Calculated properties

the aqueous cleavage of the Si-O bond of SiF3-OSiH3 (a cluster model of SiO2) by OH⁻, no further explicit waters, etchant at 1 mol/L, associative path by r2SCAN-D4/SMD//B3LYP-D4 (remark: this method missed its lab check; with so few waters the separated reactants lie too high, so the etchant seems too reactive) => free energy of the pre-reaction complex with respect to the isolated reactants at 25 °C 13.2 kJ mol⁻¹, G(adduct intermediate) − G(separated reactants) at 25 °C -137.9 kJ mol⁻¹, Gibbs free energy ΔG at 25 °C of the second transition state, in which the Si–O bond breaks and H is transferred, referenced to infinitely separated reactants -52.9 kJ mol⁻¹, Gibbs energy ΔG of the post-reactive complex relative to the reactants at infinite separation (25 °C) -99.0 kJ mol⁻¹
breaking of the Si-Ge bond in a cluster model of SiGe, Si(OH)$_{3}$-GeH$_{3}$, by HF with H$_{3}$O⁺ participation in the aqueous phase, 3 extra explicit H2O, [preassociated etchant] = 1 M, associative mechanism by r2SCAN-D4/SMD//B3LYP-D4 (remark: this method missed its lab check) => free energy of the pre-reaction complex with respect to the isolated reactants at 25 °C 19.5 kJ mol⁻¹, ΔG‡(TS1) relative to separated reactants (Si–F formation + 2 H transfers, 25 °C) 61.1 kJ mol⁻¹, G(first intermediate, adduct) − G(separated reactants) at 25 °C 42.2 kJ mol⁻¹, Gibbs energy of the Si–Ge cleavage transition state (TS2) at 25 °C measured from the reactants at infinite separation 74.3 kJ mol⁻¹, ΔG of the second intermediate vs. separated reactants (bond broken, new group bound to the center, 25 °C) 56.6 kJ mol⁻¹, Gibbs energy ΔG of the post-reactive complex relative to the reactants at infinite separation (25 °C) -91.7 kJ mol⁻¹
Si-H scission by F⁻ (aq., Si(SiH$_{3}$)$_{3}$-H cluster for Si), associative path, 1 extra explicit water, 1 M etchant by ωB97M-V/C-PCM//B3LYP-D4 (remark: this method missed its lab check; with so few waters the separated reactants lie too high, so the etchant seems too reactive) => free energy of the pre-reaction complex with respect to the isolated reactants at 25 °C 18.1 kJ mol⁻¹, ΔG of TS1 for Si-F bond formation at 25 °C with respect to the separate reactants 23.5 kJ mol⁻¹, G(adduct intermediate) − G(separated reactants) at 25 °C 11.4 kJ mol⁻¹, G(TS2) − G(separated reactants) for the Si–H bond-breaking and H-transfer step at 25 °C 91.3 kJ mol⁻¹, Gibbs energy ΔG of the post-reactive complex relative to the reactants at infinite separation (25 °C) -47.3 kJ mol⁻¹
splitting of the B(OH)$_{2}$-OSi(OH)$_{3}$ cluster (borosilicate glass model) at its B-O linkage by F⁻ in aqueous medium, 2 added explicit waters, c(etchant) = 1 mol/L, along the associative path by ωB97M-V/SMD//B3LYP-D4 (remark: this method missed its lab check) => free energy of the pre-reaction complex with respect to the isolated reactants at 25 °C -8.1 kJ mol⁻¹, ΔG of TS1 for B-F bond formation at 25 °C with respect to the separate reactants 17.2 kJ mol⁻¹, G(adduct intermediate) − G(separated reactants) at 25 °C -14.0 kJ mol⁻¹, Gibbs energy of the B–O cleavage transition state (TS2) at 25 °C measured from the reactants at infinite separation 57.0 kJ mol⁻¹, Gibbs energy ΔG of the post-reactive complex relative to the reactants at infinite separation (25 °C) -8.8 kJ mol⁻¹
the aqueous cleavage of the Si-H bond of SiH3-H by water (helped by H3PO4), 3 further explicit waters, etchant at 1 mol/L, direct path with no adduct by LC-ωPBE-D3(BJ)/SMD//B3LYP-D4 (remark: this method missed its lab check) => free energy of the pre-reaction complex with respect to the isolated reactants at 25 °C 26.0 kJ mol⁻¹, Gibbs free energy of activation for Si–O bond formation, Si–H bond cleavage and 4 H transfers at 25 °C relative to the separated reactants 125.9 kJ mol⁻¹, Gibbs energy ΔG of the post-reactive complex relative to the reactants at infinite separation (25 °C) -30.0 kJ mol⁻¹
the aqueous cleavage of the Zr-O bond of ZrF3-OSi(OH)3 (a cluster model of a silicate of Zr) by HF2⁻, 3 further explicit waters, etchant at 1 mol/L, a path on which the metal first binds the new group by PBE0-D3(BJ)/SMD//B3LYP-D4 (remark: this method missed its lab check; includes the metal's uptake of water; the metal may hold too few waters; forms with a further bridge, which can be much lower, were left out) => free energy of the pre-reaction complex with respect to the isolated reactants at 25 °C -76.5 kJ mol⁻¹, G(TS1) − G(separated reactants) for Zr–F bond formation with H transfer at 25 °C -38.2 kJ mol⁻¹, free-energy difference at 25 °C (first intermediate, with the bond intact and a non-water entering group attached to the metal, minus separated reactants) -91.2 kJ mol⁻¹, relative Gibbs energy of TS2 (Zr-F formation and H transfer, 25 °C, separated reactants = 0) -45.8 kJ mol⁻¹, Gibbs free energy change at 25 °C from the separated reactants to the second intermediate, with the bond intact and a new non-water ligand on the metal center -98.4 kJ mol⁻¹, third-intermediate free energy relative to infinitely separated reactants (non-water ligand added to the metal, bond still intact, T = 25 °C) -104.1 kJ mol⁻¹
wet-etch cleavage of the Si-C bond of SiF$_{3}$-C$_{6}$H$_{5}$ by HF$_{2}$⁻ in water (cluster stand-in for an as-deposited or plasma-exposed low-k film), 3 added explicit waters, c(etchant) = 1 mol/L, along the associative path by ωB97M-V/C-PCM//B3LYP-D4 (remark: this method missed its lab check) => free energy of the pre-reaction complex with respect to the isolated reactants at 25 °C 32.6 kJ mol⁻¹, G(first intermediate, adduct) − G(separated reactants) at 25 °C -6.2 kJ mol⁻¹, relative Gibbs energy of TS2 (Si-F formation and H transfer, 25 °C, separated reactants = 0) 18.1 kJ mol⁻¹, ΔG of the second intermediate vs. separated reactants (adduct, 25 °C) 14.1 kJ mol⁻¹, ΔG of TS3 relative to separated reactants (Si–C bond breaking, H transfer, 25 °C) 79.9 kJ mol⁻¹, Gibbs energy ΔG of the post-reactive complex relative to the reactants at infinite separation (25 °C) -108.8 kJ mol⁻¹
oxidation of the Ge-H bond of GeH$_{2}$(GeH$_{3}$)-H (Ge cluster model) by H$_{2}$O$_{2}$(aq) with HCl(aq), 3 extra explicit H2O, preassociated etchant at 1 mol/L, concerted oxidation by LC-ωPBE-D3(BJ)/SMD//B3LYP-D4 (remark: this method missed its lab check) => free energy of the pre-reaction complex with respect to the isolated reactants at 25 °C 22.2 kJ mol⁻¹, free-energy barrier from the separated reactants for formation of the Ge–O and H–O bonds with cleavage of the Ge–H and O–O bonds at 25 °C 149.3 kJ mol⁻¹, Gibbs energy ΔG of the post-reactive complex relative to the reactants at infinite separation (25 °C) -356.6 kJ mol⁻¹
Si–N bond-breaking reaction of Si(NHSiH$_{3}$)$_{2}$(NH$_{2}$)-NHSiH$_{3}$ (a cluster representing silicon nitride) with F⁻ and NH$_{4}$⁺ in water, 3 extra explicit H2O, [preassociated etchant] = 1 M, associative mechanism by ωB97M-V/C-PCM//B3LYP-D4 (remark: this method missed its lab check) => free energy of the pre-reaction complex with respect to the isolated reactants at 25 °C 30.3 kJ mol⁻¹, ΔG of TS1 for Si-F bond formation at 25 °C with respect to the separate reactants 55.7 kJ mol⁻¹, G(first intermediate, adduct) − G(separated reactants) at 25 °C -4.8 kJ mol⁻¹, ΔG of the second intermediate vs. separated reactants (adduct, 25 °C) 39.2 kJ mol⁻¹, Gibbs free energy of TS3 (H transfer) relative to the separated reactants at 25 °C 52.0 kJ mol⁻¹, Gibbs free energy change for forming the third intermediate (adduct) from the isolated reactants at 25 °C 21.7 kJ mol⁻¹
aqueous cleavage of the B-O bond of B(OH)F-OSi(OH)3 (a cluster model of borosilicate glass) by HO2⁻ (keeping its O-O bond), 3 added explicit waters, c(etchant) = 1 mol/L, along the associative path by PBE0-D3(BJ)/SMD//B3LYP-D4 (remark: this method missed its lab check) => free energy of the pre-reaction complex with respect to the isolated reactants at 25 °C -29.5 kJ mol⁻¹, G(TS1) − G(separated reactants) for B–O bond formation with H transfer at 25 °C -12.2 kJ mol⁻¹, G(adduct intermediate) − G(separated reactants) at 25 °C -70.4 kJ mol⁻¹, Gibbs energy of the B–O cleavage transition state (TS2) at 25 °C measured from the reactants at infinite separation 12.1 kJ mol⁻¹, Gibbs energy ΔG of the post-reactive complex relative to the reactants at infinite separation (25 °C) -55.4 kJ mol⁻¹
Si–Si scission by aqueous HF/H$_{3}$O⁺ in SiF$_{3}$-SiH$_{3}$ (Si cluster model), 3 extra explicit H2O, [preassociated etchant] = 1 M, associative mechanism by ωB97M-V/SMD//B3LYP-D4 (remark: this method missed its lab check) => free energy of the pre-reaction complex with respect to the isolated reactants at 25 °C 28.5 kJ mol⁻¹, G(TS1) − G(separated reactants) for Si–F bond formation with H transfer at 25 °C 36.7 kJ mol⁻¹, G(adduct intermediate) − G(separated reactants) at 25 °C 34.8 kJ mol⁻¹, Gibbs free energy of TS2 (Si–Si cleavage and H transfer) relative to the separated reactants at 25 °C 135.5 kJ mol⁻¹, Gibbs energy ΔG of the post-reactive complex relative to the reactants at infinite separation (25 °C) -86.3 kJ mol⁻¹
the aqueous cleavage of the Ge-Si bond of Ge(OH)-Si at a corner of a ten-atom cage cut from silicon and capped with H, as on a (111) face, with Si elsewhere (a cluster model of SiGe) by F⁻, 3 further explicit waters, etchant at 1 mol/L, direct path with no adduct by LC-ωPBE-D3(BJ)/SMD//B3LYP-D4 (remark: this method missed its lab check) => free energy of the pre-reaction complex with respect to the isolated reactants at 25 °C 27.8 kJ mol⁻¹, Gibbs energy of activation Δ‡G at 25 °C referenced to the separated reactants (Ge–F bond making, Ge–Si bond breaking, hydrogen transfer) 167.5 kJ mol⁻¹, Gibbs energy ΔG of the post-reactive complex relative to the reactants at infinite separation (25 °C) 50.0 kJ mol⁻¹
aqueous-phase Ge–O bond cleavage by H2O in the Ge(OH)$_{3}$-OSiH$_{3}$ model cluster for the oxide of SiGe, associative reaction in pure water with 2 more waters included explicitly by ωB97M-V/SMD//B3LYP-D4 (remark: this method missed its lab check) => free energy of the pre-reaction complex with respect to the isolated reactants at 25 °C 18.1 kJ mol⁻¹, G(first intermediate, adduct) − G(separated reactants) at 25 °C 28.3 kJ mol⁻¹, ΔG of the second intermediate vs. separated reactants (adduct, 25 °C) 61.4 kJ mol⁻¹, G$_{rel}$ of the 3rd TS (2 H transfers, T = 25 °C, separated reactants as reference) 62.4 kJ mol⁻¹, Gibbs free energy change for forming the third intermediate (adduct) from the isolated reactants at 25 °C 44.2 kJ mol⁻¹, Gibbs energy ΔG of the post-reactive complex relative to the reactants at infinite separation (25 °C) 25.3 kJ mol⁻¹
OH⁻-mediated Si–N bond scission in the SiCN model cluster SiF$_{3}$-N(CH$_{3}$)$_{2}$ in water, 3 added explicit waters, c(etchant) = 1 mol/L, along the associative path by ωB97M-V/C-PCM//B3LYP-D4 (remark: this method missed its lab check) => free energy of the pre-reaction complex with respect to the isolated reactants at 25 °C 43.3 kJ mol⁻¹, G(TS1) − G(separated reactants) for Si–O bond formation with H transfer at 25 °C 46.7 kJ mol⁻¹, G(first intermediate, adduct) − G(separated reactants) at 25 °C -55.1 kJ mol⁻¹, Gibbs free energy of the second transition state (H transfer) relative to the separated reactants at 25 °C -41.7 kJ mol⁻¹, ΔG of the second intermediate vs. separated reactants (adduct, 25 °C) -57.9 kJ mol⁻¹, G$_{rel}$ of the 3rd TS (2 H transfers, T = 25 °C, separated reactants as reference) -51.8 kJ mol⁻¹
aqueous oxidation of the Si-Ge bond of Si(OH)2-Ge on an edge of a ten-atom cage cut from silicon and capped with H, as on a (100) face, with Si elsewhere (a cluster model of SiGe) by peracetic acid, microsolvated by 3 additional H2O, c(etchant) = 1 mol/L, oxidation in multiple steps by ωB97M-V/SMD//B3LYP-D4 (remark: this method missed its lab check) => free energy of the pre-reaction complex with respect to the isolated reactants at 25 °C 8.6 kJ mol⁻¹, G(TS1) − G(separated reactants) for Si–O bond formation with H transfer at 25 °C 67.2 kJ mol⁻¹, G(adduct intermediate) − G(separated reactants) at 25 °C 64.5 kJ mol⁻¹, ΔG‡ of TS2 measured from the separated reactants at 25 °C (Ge–O formation with Si–Ge and O–O scission) 70.7 kJ mol⁻¹, Gibbs energy ΔG of the post-reactive complex relative to the reactants at infinite separation (25 °C) -439.6 kJ mol⁻¹
Si-C bond rupture in the SiF$_{3}$-CH$_{2}$F model cluster by HF(aq), representing a pristine or plasma-processed low-k film, 3 added explicit waters, c(etchant) = 1 mol/L, along the associative path by PBE0-D3(BJ)/SMD//B3LYP-D4 (remark: this method missed its lab check) => free energy of the pre-reaction complex with respect to the isolated reactants at 25 °C 32.0 kJ mol⁻¹, Gibbs energy of the first transition state relative to the separated reactants (Si-F forms, Si-O forms and H transfer, 25 °C) 72.0 kJ/mol, G(adduct intermediate) − G(separated reactants) at 25 °C 32.1 kJ mol⁻¹, Gibbs free energy of TS2 (Si–C bond cleavage with H transfer) relative to the separated reactants at 25 °C 128.0 kJ mol⁻¹, Gibbs energy ΔG of the post-reactive complex relative to the reactants at infinite separation (25 °C) -98.3 kJ mol⁻¹
the aqueous cleavage of the Si-B bond of SiF3-BH3⁻ (a cluster model of boron-doped silicon) by HF, 3 further explicit waters, etchant at 1 mol/L, associative path by ωB97M-V/SMD//B3LYP-D4 (remark: this method missed its lab check) => free energy of the pre-reaction complex with respect to the isolated reactants at 25 °C 31.8 kJ mol⁻¹, G(first intermediate, adduct) − G(separated reactants) at 25 °C 77.7 kJ mol⁻¹, Gibbs free energy of the second transition state (H transfer) relative to the separated reactants at 25 °C 120.6 kJ mol⁻¹, ΔG of the second intermediate vs. separated reactants (adduct, 25 °C) -8.5 kJ mol⁻¹, relative Gibbs energy of TS3 (Si-B scission, 25 °C, separated reactants = 0) 18.1 kJ mol⁻¹, Gibbs energy ΔG of the post-reactive complex relative to the reactants at infinite separation (25 °C) -47.4 kJ mol⁻¹
the aqueous cleavage of the In-O bond of In(OH)2(H2O)-OIn(OH)2(H2O) (a cluster model of In2O3) by oxalic acid, 3 further explicit waters, etchant at 1 mol/L, a path on which the metal first binds the new group by ωB97M-V/SMD//B3LYP-D4 (remark: this method missed its lab check; includes the metal's uptake of water; the metal may hold too few waters; forms with a further bridge, which can be much lower, were left out) => free energy of the pre-reaction complex with respect to the isolated reactants at 25 °C -110.7 kJ mol⁻¹, ΔG of TS1 for In-O bond formation at 25 °C with respect to the separate reactants -90.4 kJ mol⁻¹, relative free energy of TS2 at 25 °C (In-O bond formation, separated reactants taken as zero) -108.6 kJ mol⁻¹
water attack on B(OH)$_{2}$–OSi(OH)$_{3}$ with B–O bond rupture in the aqueous phase (molecular model of borosilicate glass), associative reaction in pure water with 6 more waters included explicitly by r2SCAN-D4/SMD//B3LYP-D4 (remark: this method missed its lab check) => free energy of the pre-reaction complex with respect to the isolated reactants at 25 °C -2.4 kJ mol⁻¹, ΔG of TS1 for B-O bond formation at 25 °C with respect to the separate reactants 28.9 kJ mol⁻¹, G(first intermediate, adduct) − G(separated reactants) at 25 °C 19.2 kJ mol⁻¹, ΔG of the second intermediate vs. separated reactants (adduct, 25 °C) 17.4 kJ mol⁻¹, Gibbs free energy of TS3 (H transfer) relative to the separated reactants at 25 °C 28.4 kJ mol⁻¹, Gibbs free energy change for forming the third intermediate (adduct) from the isolated reactants at 25 °C 30.3 kJ mol⁻¹
Ge–O bond breaking by HF(aq) in the oxide of SiGe modeled as a Ge(OH)$_{3}$-OSiH$_{3}$ cluster, no explicit water beyond the model, etchant concentration 1 mol·L⁻¹, associative mechanism by LC-ωPBE-D3(BJ)/SMD//B3LYP-D4 (remark: this method missed its lab check) => free energy of the pre-reaction complex with respect to the isolated reactants at 25 °C 5.9 kJ mol⁻¹, G(TS1) − G(separated reactants) for Ge–F bond formation with H transfer at 25 °C 71.0 kJ mol⁻¹, G(first intermediate, adduct) − G(separated reactants) at 25 °C -6.1 kJ mol⁻¹, Gibbs free energy of the second transition state (H transfer) relative to the separated reactants at 25 °C 72.0 kJ mol⁻¹, ΔG of the second intermediate vs. separated reactants (adduct, 25 °C) 11.5 kJ mol⁻¹, relative Gibbs energy of TS3 (Ge-O scission, 25 °C, separated reactants = 0) 12.1 kJ mol⁻¹
oxidation of the SiGe model compound Ge(SiH$_{3}$)$_{3}$–H at the Ge–H bond with ClO⁻ in aqueous solution, 3 additional explicit water molecules, 1 M etchant, single-step oxidation by ωB97M-V/SMD//B3LYP-D4 (remark: this method missed its lab check) => free energy of the pre-reaction complex with respect to the isolated reactants at 25 °C 37.8 kJ mol⁻¹, Gibbs energy of the transition state relative to the separated reactants (Ge-O forms, H-O forms, Ge-H breaks and O-Cl breaks, 25 °C) 113.1 kJ/mol, Gibbs energy ΔG of the post-reactive complex relative to the reactants at infinite separation (25 °C) -300.8 kJ mol⁻¹
aqueous cleavage of the Si-C bond of the corner unit SiH-CH$_{2}$ of the Si$_{4}$(CH$_{2}$)$_{6}$ cage, H-terminated at its other corners (cluster model of SiC), by HF$_{2}$⁻, 3 extra explicit H2O, [etchant] = 1 M, direct route, no adduct by PBE0-D3(BJ)/SMD//B3LYP-D4 (remark: this method missed its lab check) => free energy of the pre-reaction complex with respect to the isolated reactants at 25 °C 27.2 kJ mol⁻¹, free energy of the activated complex relative to the isolated reactants, Si-F bond forming as the Si-C bond breaks with H transfer, 25 °C 167.7 kJ mol⁻¹, Gibbs energy ΔG of the post-reactive complex relative to the reactants at infinite separation (25 °C) -39.8 kJ mol⁻¹
aqueous Si–N bond cleavage in Si(NHSiH$_{3}$)(NH$_{2}$)$_{2}$-NH$_{2}$ (Si3N4 cluster model) by H2O with the assistance of NH$_{3}$, 3 added explicit waters, c(etchant) = 1 mol/L, along the associative path by r2SCAN-D4/SMD//B3LYP-D4 (remark: this method missed its lab check) => free energy of the pre-reaction complex with respect to the isolated reactants at 25 °C 10.9 kJ mol⁻¹, G(TS1) − G(separated reactants) for Si–O bond formation with H transfer at 25 °C 49.7 kJ mol⁻¹, G(first intermediate, adduct) − G(separated reactants) at 25 °C 50.1 kJ mol⁻¹, Gibbs free energy of the second transition state (H transfer) relative to the separated reactants at 25 °C 45.8 kJ mol⁻¹, ΔG of the second intermediate vs. separated reactants (adduct, 25 °C) -2.8 kJ mol⁻¹, Gibbs free energy change for forming the third intermediate (adduct) from the isolated reactants at 25 °C -6.4 kJ mol⁻¹
aqueous-phase silicon–oxygen bond scission by H$_{2}$F$_{3}$⁻ in silicon oxynitride modeled as the Si(NH$_{2}$)$_{3}$-OSiH$_{3}$ cluster, 3 added explicit waters, c(etchant) = 1 mol/L, along the associative path by ωB97M-V/C-PCM//B3LYP-D4 (remark: this method missed its lab check) => free energy of the pre-reaction complex with respect to the isolated reactants at 25 °C 17.8 kJ mol⁻¹, G(TS1) − G(separated reactants) for Si–F bond formation with H transfer at 25 °C 41.4 kJ mol⁻¹, G(first intermediate, adduct) − G(separated reactants) at 25 °C -27.9 kJ mol⁻¹, relative Gibbs energy of TS2 (2 H transfers, 25 °C, separated reactants = 0) -0.9 kJ mol⁻¹, ΔG of the second intermediate vs. separated reactants (adduct, 25 °C) -27.8 kJ mol⁻¹, TS3 free energy relative to the reactants at infinite separation (Si-O bond-forming step with H transfer, T = 25 °C) 13.6 kJ mol⁻¹
the aqueous cleavage of the Sn-O bond of Sn(CH3)(OH)2-OSn(OH)2CH3 (a cluster model of a tin-oxo resist) by water, 3 further explicit waters, in pure water, hydrolysis by ωB97M-V/C-PCM//B3LYP-D4 (remark: this method missed its lab check; includes the metal's uptake of water; the metal may hold too few waters; forms with a further bridge, which can be much lower, were left out) => free energy of the pre-reaction complex with respect to the isolated reactants at 25 °C -27.9 kJ mol⁻¹, Gibbs free energy of activation for Sn–O bond cleavage at 25 °C relative to the separated reactants -5.7 kJ mol⁻¹, Gibbs energy ΔG of the post-reactive complex relative to the reactants at infinite separation (25 °C) -11.1 kJ mol⁻¹
Si-N cleavage by aqueous HF/HCl in a Si(CH$_{2}$SiH$_{3}$)(OH)$_{2}$-NHSiH$_{3}$ cluster representing SiCN, 3 extra explicit H2O, [preassociated etchant] = 1 M, associative mechanism by ωB97M-V/SMD//B3LYP-D4 (remark: this method missed its lab check) => free energy of the pre-reaction complex with respect to the isolated reactants at 25 °C -0.6 kJ mol⁻¹, ΔG of TS1 for Si-F bond formation at 25 °C with respect to the separate reactants 22.0 kJ mol⁻¹, G(adduct intermediate) − G(separated reactants) at 25 °C -14.5 kJ mol⁻¹, Gibbs energy of the Si–N cleavage transition state (TS2) at 25 °C measured from the reactants at infinite separation -12.3 kJ mol⁻¹, Gibbs energy ΔG of the post-reactive complex relative to the reactants at infinite separation (25 °C) -78.2 kJ mol⁻¹
Si-O cleavage by aqueous HF/H$_{3}$PO$_{4}$ in a Si(OSiH$_{3}$)$_{3}$-OSiH$_{3}$ cluster representing SiO$_{2}$, 3 extra explicit H2O, [preassociated etchant] = 1 M, associative mechanism by ωB97M-V/C-PCM//B3LYP-D4 (remark: this method missed its lab check) => free energy of the pre-reaction complex with respect to the isolated reactants at 25 °C 47.5 kJ mol⁻¹, G(TS1) − G(separated reactants) for Si–F bond formation with H transfer at 25 °C 83.2 kJ mol⁻¹, G(first intermediate, adduct) − G(separated reactants) at 25 °C 62.3 kJ mol⁻¹, Gibbs free energy of the second transition state (H transfer) relative to the separated reactants at 25 °C 71.5 kJ mol⁻¹, ΔG of the second intermediate vs. separated reactants (adduct, 25 °C) 60.0 kJ mol⁻¹, relative Gibbs energy of TS3 (Si-O scission, 25 °C, separated reactants = 0) 60.7 kJ mol⁻¹
water attack on cluster-modeled Ta$_{2}$O$_{5}$ (TaO(OH)$_{2}$-OTaO(OH)$_{2}$) with Ta-O bond rupture in aqueous solution, no additional explicit H2O molecules, 1 mol/L etchant, hydrolytic route by ωB97M-V/SMD//B3LYP-D4 (remark: this method missed its lab check; includes the metal's uptake of water; the metal may hold too few waters; forms with a further bridge, which can be much lower, were left out) => free energy of the pre-reaction complex with respect to the isolated reactants at 25 °C -13.5 kJ mol⁻¹, Gibbs free energy of activation for Ta–O bond cleavage at 25 °C relative to the separated reactants 33.8 kJ mol⁻¹, Gibbs energy ΔG of the post-reactive complex relative to the reactants at infinite separation (25 °C) 18.4 kJ mol⁻¹
Zr-O bond cleavage in Zr(OH)$_{3}$-OZr(OH)$_{3}$ by (COOH)2(aq), with Zr(OH)$_{3}$-OZr(OH)$_{3}$ as a model cluster for ZrO$_{2}$, 1 M etchant, 3 more waters treated explicitly, bond from the metal to the incoming group forms first by LC-ωPBE-D3(BJ)/SMD//B3LYP-D4 (remark: this method missed its lab check; includes the metal's uptake of water; the metal may hold too few waters; forms with a further bridge, which can be much lower, were left out) => free energy of the pre-reaction complex with respect to the isolated reactants at 25 °C -87.5 kJ mol⁻¹, free-energy difference at 25 °C (first intermediate, with the bond intact and a non-water entering group attached to the metal, minus separated reactants) -121.9 kJ mol⁻¹, relative free energy of TS2 at 25 °C (Zr-O bond formation, separated reactants taken as zero) -115.2 kJ mol⁻¹, Gibbs free energy change at 25 °C from the separated reactants to the second intermediate, with the bond intact and a new non-water ligand on the metal center -154.5 kJ mol⁻¹, relative Gibbs energy of TS3 (Zr-O scission, 25 °C, separated reactants = 0) -105.7 kJ mol⁻¹, Gibbs energy ΔG of the post-reactive complex relative to the reactants at infinite separation (25 °C) -147.9 kJ mol⁻¹
the aqueous cleavage of the Si-N bond of SiH(OH)2-NHSiH3 (a cluster model of silicon nitride) by two HF, 3 further explicit waters, etchant at 1 mol/L, its parts already together, associative path by r2SCAN-D4/SMD//B3LYP-D4 (remark: this method missed its lab check) => free energy of the pre-reaction complex with respect to the isolated reactants at 25 °C 19.5 kJ mol⁻¹, ΔG of TS1 for Si-F bond formation at 25 °C with respect to the separate reactants 42.2 kJ mol⁻¹, G(adduct intermediate) − G(separated reactants) at 25 °C -18.2 kJ mol⁻¹, Gibbs energy ΔG of the post-reactive complex relative to the reactants at infinite separation (25 °C) -55.1 kJ mol⁻¹
aqueous cleavage of the Ge-S bond of Ge(OH)3-SGeH3 (a cluster model of sulfur-passivated germanium) by H3PO4, 3 added explicit waters, c(etchant) = 1 mol/L, along the associative path by PBE0-D3(BJ)/SMD//B3LYP-D4 (remark: this method missed its lab check) => free energy of the pre-reaction complex with respect to the isolated reactants at 25 °C 12.2 kJ mol⁻¹
the aqueous cleavage of the Si-N bond of Si(SiH3)2(NH2)-NHSiH3 (a cluster model of silicon-rich nitride) by water, 3 further explicit waters, in pure water, associative path by PBE0-D3(BJ)/SMD//B3LYP-D4 (remark: this method missed its lab check) => free energy of the pre-reaction complex with respect to the isolated reactants at 25 °C 10.4 kJ mol⁻¹, G(TS1) − G(separated reactants) for Si–O bond formation with H transfer at 25 °C 70.7 kJ mol⁻¹, G(first intermediate, adduct) − G(separated reactants) at 25 °C 7.6 kJ mol⁻¹, relative Gibbs energy of TS2 (2 H transfers, 25 °C, separated reactants = 0) 69.2 kJ mol⁻¹, ΔG of the second intermediate vs. separated reactants (adduct, 25 °C) 34.3 kJ mol⁻¹, ΔG(isolated reactants → TS3) at 25 °C with Si-N bond breaking and H transfer in TS3 51.1 kJ mol⁻¹